When Cu₂ZnMnIn₂O₆ (Pc, monoclinic) is calculated with r²SCAN+U, the bulk modulus B0 is 136 GPa. We ran r²SCAN+rVV10 on Cu₂MnHfS₄ (Cc, monoclinic) and found that its average volume per atom is 17.8 Å³/atom. We ran DFT-r2SCAN on PdTiMoO₆ (C2/c, monoclinic) and found that its computed band gap Eg is 0.20 eV. When InZrTaN₄ (R3m, rhombohedral) is calculated with DFT-r2SCAN, the formation energy from the elements is -0.99 eV per atom. When CuAl2-type iron distannide is calculated with DFT-r2SCAN, the density ρ is 8.45 g/cm3, the decomposition energy (negative if stable) is 124 meV per atom, the energy of cohesion is 3.60 eV per atom and the total DOS at the Fermi energy is 0.18 per eV per atom. When NiCoSeS₃ (P2₁, monoclinic) is calculated with DFT-r2SCAN, the bulk modulus B0 is 97 GPa. We ran r²SCAN+DMFT at 600 K with U = 7.9 eV and a fixed double counting, paramagnetic on Co₈NiGe (Cmmm, orthorhombic) (u: 7.9, double counting: fixed, bands: r2scan, kelvin: 600) and found that its charge gap of the paramagnetic DMFT solution is 0.0 eV, its largest persistent on-site moment along one axis in the paramagnetic DMFT solution is 0.58 μ_B and its largest equal-time local moment along one axis in DMFT is 1.56 μ_B. When AcCoNi₄ (Cmmm, orthorhombic) is calculated with DFT-PBEsol, the bulk modulus B0 is 141 GPa. When LiScGeS4 (P4122) is calculated with G0W0 with the Bethe-Salpeter equation (from r²SCAN), the computed G0W0+BSE optical gap is 2.19 eV, the lowest zero-momentum exciton energy EX (G0W0/BSE) is 2.22 eV and the computed Eb of the optical-gap exciton is 0.21 eV. When GeTaWS₇ (P1, triclinic) is calculated with r²SCAN+rVV10, the density ρ is 4.98 g/cm3, the decomposition energy (negative if stable) is 84 meV per atom and the energy of cohesion is 4.93 eV per atom. When rodolicoite (ferric phosphate) is calculated with DFT-HSE06, the computed direct gap Eg^dir is 4.25 eV and the density ρ is 2.86 g/cm3. When it is measured, the density is 3.05 g/cm³ (α). When gallium monofluoride (P4/nmm, tetragonal) is calculated with r²SCAN+U, the formation energy from the elements is -1.64 eV per atom.